With harmonic transition-state theory on rev-vdW-DF2, we obtain for Rh(100): BH2OC(CF3)(CHC(CF3)(O))* -> BHOC(CF3)(CHC(CF3)(O))* + H* (remark: this method missed its lab check on barriers) a lg(k_rev/s⁻¹) at 300 °C, site-normalised, unit coverages of 7.9 and a log₁₀ of the surface reaction probability per collision from the gas phase at 300 °C of 0.0.